compound	symmetry	case	theory	result	measured
CoNi₂Bi₂S₂	C2/m	-	r2SCAN+rVV10	theoretical density 8.76 g cm⁻³; energy relative to competing phases 46 meV/atom; E_coh 4.00 eV/atom; density of states at the Fermi level 0.35 per eV per atom	-
CsY₂CuSe₄	Cmcm	-	r2SCAN+rVV10	theoretical density 5.33 g cm⁻³; energy relative to competing phases -4 meV/atom; E_coh 4.81 eV/atom	-
CuZnTi₄N₃	Cm	-	OFR2	theoretical density 5.96 g cm⁻³; density of states at the Fermi level 0.30 per eV per atom	-
Ga₄Nb₃O₁₄	P-1	-	r2SCAN	theoretical density 5.62 g cm⁻³; energy relative to competing phases 80 meV/atom; E_coh 5.72 eV/atom	-
CuScTe	P4/nmm	-	r2SCAN+rVV10	theoretical density 6.27 g cm⁻³; energy relative to competing phases 357 meV/atom; E_coh 4.20 eV/atom; density of states at the Fermi level 0.21 per eV per atom	-
Er₆MnAl₅O₁₈	P2₁	-	r2SCAN0	theoretical density 8.19 g cm⁻³; energy relative to competing phases 17 meV/atom	-
Ag₈MnIn₇Te₁₂Se₃I	P1	-	r2SCAN+rVV10	theoretical density 5.83 g cm⁻³; energy relative to competing phases 32 meV/atom; E_coh 3.07 eV/atom	-
Cu5S3	C2/m	-	PBEsol	theoretical density 5.58 g cm⁻³; energy relative to competing phases 47 meV/atom; density of states at the Fermi level 0.40 per eV per atom	-
Rb₆OSeF₂	R-3	-	r2SCAN	theoretical density 3.10 g cm⁻³; energy relative to competing phases 51 meV/atom; E_coh 2.95 eV/atom	-
Ba₂ZnHfGeO₃	P4/nmm	-	r2SCAN	theoretical density 7.33 g cm⁻³; energy relative to competing phases 119 meV/atom; E_coh 5.43 eV/atom; density of states at the Fermi level 0.09 per eV per atom	-
1T-ZrSe₂	-	-	optB86b-vdW	theoretical density 5.49 g cm⁻³; energy relative to competing phases -89 meV/atom	density = 5.48 g/cm³ (hexagonal)
Zr₃NiBi₇	Pnma	-	r2SCAN	theoretical density 10.68 g cm⁻³; energy relative to competing phases 62 meV/atom; E_coh 3.69 eV/atom; density of states at the Fermi level 0.34 per eV per atom	-
Sr₇Ag₂₄CuF₄₈	Cmm2	-	r2SCAN	theoretical density 5.17 g cm⁻³; energy relative to competing phases 67 meV/atom; E_coh 3.58 eV/atom	-
La₃Pt₄	Immm	-	r2SCAN	theoretical density 11.63 g cm⁻³; energy relative to competing phases 25 meV/atom; E_coh 6.13 eV/atom; density of states at the Fermi level 0.64 per eV per atom	-
Bi₃Mo₄As₃Te₈	P3	-	r2SCAN+rVV10	theoretical density 7.08 g cm⁻³; energy relative to competing phases 144 meV/atom; E_coh 3.53 eV/atom	-
AlGe₂AsO₈	C2/c	-	r2SCAN+rVV10	theoretical density 5.82 g cm⁻³; energy relative to competing phases 41 meV/atom; E_coh 5.18 eV/atom	-
TlAg31S16	Imm2	-	r2SCANh	theoretical density 6.73 g cm⁻³; energy relative to competing phases 21 meV/atom	-
MgTiN₂	P4/nmm	-	r2SCAN	theoretical density 3.48 g cm⁻³; energy relative to competing phases 77 meV/atom; E_coh 5.48 eV/atom	-
AsO	P3m1	-	r2SCAN+rVV10	theoretical density 3.35 g cm⁻³; energy relative to competing phases 72 meV/atom; E_coh 3.97 eV/atom	-
beta-PtO₂	-	-	r2SCAN	theoretical density 11.73 g cm⁻³; energy relative to competing phases -171 meV/atom; E_coh 4.41 eV/atom	PtO2 (phase not stated): density = 10200 kg/m³ (298 K)
Sc2Cr3O12	R-3	-	r2SCAN+rVV10	theoretical density 2.63 g cm⁻³; energy relative to competing phases -71 meV/atom; E_coh 5.59 eV/atom	-
LiBiSe₂	R-3m	-	r2SCAN	theoretical density 6.39 g cm⁻³; energy relative to competing phases -16 meV/atom; E_coh 3.05 eV/atom	-
Fe₈Sn₃Se₁₉	P2₁/c	spin-unpolarized	r2SCAN+rVV10	theoretical density 6.91 g cm⁻³; E_coh 3.70 eV/atom; density of states at the Fermi level 0.005 per eV per atom	-
Nb4N5	P-6m2	-	r2SCAN	theoretical density 7.63 g cm⁻³; energy relative to competing phases 189 meV/atom; E_coh 6.59 eV/atom; density of states at the Fermi level 0.45 per eV per atom	-